ordered Hf₀.₅Zr₀.₅O₂ (Pc), nearest-neighbor La_Zr–Hᵢ pair, polar orthorhombic phase, Hf and Zr in alternate (001) planes, charge +1, spin 1/2, about C1 symmetry, nucleus: Hf with 7 O at 2.01 to 2.28 Å, 4.01 Å from the atom with the most spin; r²SCAN on HSE06 geometries (remark: a lower, rearranged state exists); site spin magnetisation (Voronoi-cell integration): 0.006 electrons
hafnon (HfSiO₄), nearest-neighbor N_O–Ti_Hf pair, charge 0, spin 1/2, about Cs symmetry, nucleus: O with 1 Si at 1.62 Å and 2 Hf at 2.11 to 2.26 Å, 2.84 Å from the atom with the most spin, mean of 2 alike; r²SCAN on HSE06 geometries; site spin magnetisation (Voronoi-cell integration): 0.014 electrons
4H-SiC, nearest-neighbor C_Si–Si_C pair, 4H polytype, charge +1, spin 1/2, on the hexagonal site of C and the quasi-cubic site of Si, about Cs symmetry, nucleus: C with 3 C at 1.64 to 1.65 Å and 1 Si at 1.84 Å, part of the defect, 1.84 Å from the atom with the most spin; r²SCAN on HSE06 geometries; site spin magnetisation (Voronoi-cell integration): -0.001 electrons
hexagonal La₂O₃ (P-3m1), Sc_La center, charge +1, spin 1/2, about Cs symmetry, nucleus: La with 7 O at 2.30 to 2.74 Å, 2.74 Å from the atom with the most spin; PBEsol on HSE06 geometries; site spin magnetisation (Voronoi-cell integration): 0.007 electrons
cubic Y₂O₃, nearest-neighbor Ge_Y–Oᵢ pair, charge 0, spin 1/2, on the Y site with 6 O at a mean 2.28 Å, about C1 symmetry, nucleus: Y with 7 O at 2.18 to 2.61 Å, 2.18 Å from the atom with the most spin; r²SCAN on HSE06 geometries (remark: this charge is never the stable one); site spin magnetisation (Voronoi-cell integration): -0.008 electrons
beta-Ga₂O₃ (C2/m), nearest-neighbor Mg_Ga–Si_Ga pair, charge +1, spin 1/2, on the Ga site with 4 O at a mean 1.84 Å and the Ga site with 6 O at a mean 2.00 Å, about C1 symmetry, nucleus: Mg with 6 O at 2.00 to 2.14 Å, part of the defect, 2.14 Å from the atom with the most spin; DD-PBE0 on HSE06 geometries; site spin magnetisation (Voronoi-cell integration): -0.003 electrons
monoclinic HfO2 (P21/c), La on Hf's site, charge +2, spin 3/2, about C1 symmetry, nucleus: Hf with 7 O at 2.00 to 2.31 Å, 7.45 Å from the atom with the most spin; PBEsol on HSE06 geometries (remark: a lower, rearranged state exists); site spin magnetisation (Voronoi-cell integration): -0.009 electrons
w-AlN, nearest-neighbor Li_Al–Ti_Al pair, charge 0, spin 1/2, about Cs symmetry, nucleus: Ti with 4 N at 1.84 to 1.93 Å, part of the defect, 4.97 Å from the atom with the most spin; HSE; site spin magnetisation (Voronoi-cell integration): 0.002 electrons; d-projected spin magnetization within the atom's PAW sphere: 0.002 electrons
monoclinic ZrO₂, nearest-neighbor Y_Zr–Hᵢ pair, charge -1, spin 1/2, about C1 symmetry, nucleus: Zr with 7 O at 2.08 to 2.26 Å, 3.24 Å from the atom with the most spin; PBEsol on HSE06 geometries (remark: this charge is never the stable one); site spin magnetisation (Voronoi-cell integration): 0.141 electrons
alpha-quartz SiO2 (P3221), Hf on Si's site next to interstitial Cu, charge 0, spin 1/2, about C1 symmetry, nucleus: Cu with 2 O at 2.14 to 2.17 Å and 1 Hf at 2.61 Å, part of the defect and with the most spin; HSE (remark: this charge is never the stable one); site spin magnetisation (Voronoi-cell integration): 0.443 electrons; PAW-sphere s spin population of the atom: 0.160 electrons; local p-channel spin population (PAW-sphere projection): 0.025 electrons; d-projected spin magnetization within the atom's PAW sphere: -0.058 electrons
Si-I, nearest-neighbor Te_Si–Zn_Si pair, charge +1, spin 1/2, about Cs symmetry, nucleus: Si with 1 Zn at 2.32 Å and 3 Si at 2.34 Å, 4.04 Å from the atom with the most spin; r²SCAN on HSE06 geometries (remark: probably depends on the cell's size); site spin magnetisation (Voronoi-cell integration): 0.006 electrons
cubic GaAs, nearest-neighbor O_As–Si_As pair, charge -1, spin 1/2, about C1 symmetry, nucleus: As with 4 Ga at 2.44 to 2.47 Å, 2.47 Å from the atom with the most spin; HSE (remark: this charge is never the stable one); site spin magnetisation (Voronoi-cell integration): 0.054 electrons; PAW-sphere s spin population of the atom: 0.005 electrons; local p-channel spin population (PAW-sphere projection): 0.019 electrons; d-projected spin magnetization within the atom's PAW sphere: 0.002 electrons
sinoite (Si₂N₂O), nearest-neighbor F_O–P_Si pair, charge -1, spin 1/2, about C1 symmetry, nucleus: P with 3 N at 1.74 to 2.13 Å and 1 Si at 2.49 Å, part of the defect and with the most spin; r²SCAN on HSE06 geometries (remark: this charge is never the stable one); site spin magnetisation (Voronoi-cell integration): 0.431 electrons
zinc-blende Si₀.₅Ge₀.₅, Co_Si center, an ordered alloy, charge 0, spin 1/2, about C3v symmetry, nucleus: Ge with 1 Co at 2.35 Å and 3 Si at 2.40 Å, 2.35 Å from the atom with the most spin; HSE (remark: may be spin-contaminated); site spin magnetisation (Voronoi-cell integration): 0.039 electrons; PAW-sphere s spin population of the atom: 0.007 electrons; local p-channel spin population (PAW-sphere projection): 0.001 electrons; d-projected spin magnetization within the atom's PAW sphere: -0.001 electrons
zinc-blende GaP, nearest-neighbor Va_Ga–Hᵢ pair, charge -1, spin 1/2, about Cs symmetry, nucleus: P with 3 Ga at 2.35 to 2.36 Å, with the most spin; DD-PBE0 on HSE06 geometries; site spin magnetisation (Voronoi-cell integration): 0.521 electrons
cubic C (Fd-3m), nearest-neighbor Be_C–Va_C pair, charge -3, spin 1/2, about Cs symmetry, nucleus: C with 3 C at 1.51 to 1.53 Å and 1 Be at 1.78 Å, 2.96 Å from the atom with the most spin, mean of 2 alike; r²SCAN on HSE06 geometries; site spin magnetisation (Voronoi-cell integration): 0.066 electrons